rev-vdW-DF2 predicts that an ordered monolayer of the amine C12H27N (R-NH2 → RNH2*, R = dodecyl) on clean Al(111) (4.84 molecules per nm², 1 per cell) (remark: not checked against measurements) has a work function of the bare surface of 4.32 eV.
r2SCAN+rVV10 on rev-vdW-DF2 geometries predicts that an ordered monolayer of the phosphonic acid C12H27O3P (R-PO(OH)2 → RPO3H* + ½ H2, R = dodecyl) on bare CoSi2(111), ending in a Si-Co-Si trilayer (4.1 molecules per nm², 2 per cell) (remark: not checked against measurements) has a work function of the bare surface of 5.34 eV.
r2SCAN+rVV10 on rev-vdW-DF2 geometries predicts that an ordered monolayer of the phosphonic acid C4H11O3P (R-PO(OH)2 → RPO3H* + ½ H2, R = butyl) on bare Ti(0001) (3.37 molecules per nm², 1 per cell) (remark: not checked against measurements; r2SCAN+rVV10's magnetism here may be an artefact) has a work function of the bare surface of 4.63 eV.
rev-vdW-DF2 gives an ordered monolayer of the phosphonic acid C10H6F17O3P (R-PO(OH)2 → RPO3H* + ½ H2, R = 1H,1H,2H,2H-perfluorodecyl) on clean Cu(110) (2.79 molecules per nm², 1 per cell) (remark: not checked against measurements) a work function of the bare surface of 4.72 eV.
optB88-vdW on rev-vdW-DF2 geometries predicts that an ordered monolayer of the alkyne C20H38 (R-C≡CH → RCC* + ½ H2, R = octadecyl) on clean Co(0001) (4.76 molecules per nm², 1 per cell) (remark: not checked against measurements; noisy by about 0.05 eV) has a work function of the bare surface of 5.25 eV.
BEEF-vdW on rev-vdW-DF2 geometries gives an ordered monolayer of the amine C4H11N (R-NH2 → RNH2*, R = butyl) on pristine Ta-terminated θ-TaN (0001) surface (5.38 molecules per nm², 2 per cell) (remark: not checked against measurements) a work function of the bare surface of 5.25 eV.
rev-vdW-DF2 predicts that an ordered monolayer of the alcohol C18H38O (R-OH → RO* + ½ H2, R = octadecyl) on bare Ir(111) (5.24 molecules per nm², 1 per cell) (remark: not checked against measurements) has a work function of the bare surface of 5.79 eV.
rev-vdW-DF2 predicts that an ordered monolayer of the carboxylic acid C5H10O2 (R-COOH → RCOO* + H*, R = butyl, H* on a surface anion) on uncoated RuO2(110) substrate (2.55 molecules per nm², 1 per cell) (remark: not checked against measurements; r2SCAN+rVV10's magnetism here may be an artefact) has a work function of the bare surface of 5.68 eV.
BEEF-vdW on rev-vdW-DF2 geometries gives an ordered monolayer of the carboxylic acid C3H6O2 (R-COOH → RCOO* + ½ H2, R = ethyl) on clean Ta(110) (5.21 molecules per nm², 2 per cell) (remark: not checked against measurements) a work function of the bare surface of 5.00 eV.
rev-vdW-DF2 gives an ordered monolayer of the phosphonic acid C4H11O3P (R-PO(OH)2 → RPO3* + H2, R = butyl) on uncoated RuAl(110) substrate (3.19 molecules per nm², 2 per cell) (remark: not checked against measurements; r2SCAN+rVV10's magnetism here may be an artefact) a work function of the bare surface of 4.96 eV.
optB88-vdW on rev-vdW-DF2 geometries gives an ordered monolayer of the thiol C12H23F3S (R-SH → RS* + ½ H2, R = 12,12,12-trifluorododecyl) on bare TiN(100) (4.48 molecules per nm², 2 per cell) (remark: not checked against measurements; noisy by about 0.05 eV) a work function of the bare surface of 3.18 eV.
optB88-vdW on rev-vdW-DF2 geometries predicts that an ordered monolayer of the thiol C11H24S (R-SH → RS* + ½ H2, R = undecyl) on bare NiAl(110) (3.46 molecules per nm², 2 per cell) (remark: not checked against measurements; noisy by about 0.05 eV) has a work function of the bare surface of 4.88 eV.
optB88-vdW on rev-vdW-DF2 geometries gives an ordered monolayer of the thiol C12H26S (R-SH → RS* + ½ H2, R = dodecyl) on clean Ru(10-10) (4.36 molecules per nm², 1 per cell) (remark: not checked against measurements; noisy by about 0.05 eV) a work function of the bare surface of 5.05 eV.
r2SCAN+rVV10 on rev-vdW-DF2 geometries gives an ordered monolayer of the thiol C4H10S (R-SH → RS* + ½ H2, R = butyl) on bare tetragonal W2N(001), of the β-Mo2N type (3.64 molecules per nm², 2 per cell) (remark: not checked against measurements) a work function of the bare surface of 3.92 eV.
BEEF-vdW on rev-vdW-DF2 geometries gives an ordered monolayer of the carboxylic acid C7HF5O2 (R-COOH → RCOO* + ½ H2, R = pentafluorophenyl) on clean W(110) (2.83 molecules per nm², 1 per cell) (remark: not checked against measurements) a work function of the bare surface of 5.07 eV.
optB88-vdW on rev-vdW-DF2 geometries gives an ordered monolayer of the phosphonic acid C11H25O3P (R-PO(OH)2 → RPO3H* + ½ H2, R = undecyl) on clean Au(111) (4.58 molecules per nm², 1 per cell) (remark: not checked against measurements; noisy by about 0.05 eV; without the herringbone reconstruction) a work function of the bare surface of 5.46 eV.
optB88-vdW on rev-vdW-DF2 geometries gives an ordered monolayer of the phosphonic acid C11H25O4P (R-PO(OH)2 → RPO3H* + ½ H2, R = 11-hydroxyundecyl) on clean Pt(111) (5 molecules per nm², 1 per cell) (remark: not checked against measurements; noisy by about 0.05 eV) a work function of the bare surface of 5.99 eV.
optB88-vdW on rev-vdW-DF2 geometries gives an ordered monolayer of the amine C8H19N (R-NH2 → RNH2*, R = octyl) on clean Pd(111) (3.81 molecules per nm², 1 per cell) (remark: not checked against measurements; r2SCAN+rVV10's magnetism here may be an artefact; noisy by about 0.05 eV) a work function of the bare surface of 5.59 eV.
optB88-vdW on rev-vdW-DF2 geometries predicts that an ordered monolayer of the amine C12H27N (R-NH2 → RNH2*, R = dodecyl) on clean Re(0001) (4.36 molecules per nm², 2 per cell) (remark: not checked against measurements; noisy by about 0.05 eV) has a work function of the bare surface of 5.26 eV.
optB88-vdW on rev-vdW-DF2 geometries predicts that an ordered monolayer of the phosphonic acid C10H6F17O3P (R-PO(OH)2 → RPO3* + H2, R = 1H,1H,2H,2H-perfluorodecyl) on bare Ag(111) (2.78 molecules per nm², 1 per cell) (remark: not checked against measurements; noisy by about 0.05 eV) has a work function of the bare surface of 4.79 eV.
optB88-vdW on rev-vdW-DF2 geometries predicts that an ordered monolayer of the carboxylic acid C12H22O2 (R-COOH → RCOO* + ½ H2, R = undec-10-enyl) on clean Rh(111) (4.6 molecules per nm², 2 per cell) (remark: not checked against measurements; noisy by about 0.05 eV) has a work function of the bare surface of 5.47 eV.